Within r2SCAN+SOC, the (10-10) surface of MgRuAs in P-62m (5.8 Å film) is found to have a density of states within about 0.2 eV of the Fermi level of 0.686 states/eV per atom.
Within HSE, a film with its surfaces parallel to the (001) planes of WNiSi (thickness ≈ 10 Å, indices referred to the ordered cell, Co substituted for the outermost W) is found to have a density of states within about 0.2 eV of the Fermi level of 0.316 states/eV per atom, a spin polarisation near the Fermi level of -9.40 % and a largest spin moment on one atom of 1.839 μB.
Within GGA-PBEsol, tetragonal V₃W₅ in P4/mmm, no. 123 is found to have a density of states within about 0.2 eV of the Fermi level of 0.516 states/eV per atom, a shear modulus (Hill average) of 105.6 GPa, a Young's modulus (Hill average) of 281.0 GPa, an elastic constant C11 of 463.9 GPa, an elastic constant C12 of 180.4 GPa and an elastic constant C13 of 183.1 GPa.
Within GGA-PBEsol, the (111) surface of Fe3Ge in Pm-3m (6.2 Å film) (remark: doubtful) is found to have a density of states within about 0.2 eV of the Fermi level of 0.827 states/eV per atom and a spin polarisation near the Fermi level of -19.51 %.
Within r2SCAN+SOC, the (110) surface of IrRhZnSn in F-43m (11.0 Å film) is found to have a density of states within about 0.2 eV of the Fermi level of 0.441 states/eV per atom.
The (001) surface plane of monoclinic AgAuTe in C2/m, no. 12 (5.6-Å-thick slab) was studied in GGA-PBEsol, where its density of states within about 0.2 eV of the Fermi level equals 0.230 states/eV per atom.
The (11-20) surface plane of rhombohedral Ba₂RhNi in R3m, no. 160 (4.2-Å-thick slab) was studied in BEEF-vdW, where its density of states within about 0.2 eV of the Fermi level equals 1.034 states/eV per atom, its spin polarisation near the Fermi level equals -47.64 % and its largest spin moment on one atom equals 0.433 μB.
Within HSE, rhombohedral La₂Rh in R-3m, no. 166 is found to have a density of states within about 0.2 eV of the Fermi level of 0.888 states/eV per atom and a mean Fermi velocity of 4.007 10⁵ m/s.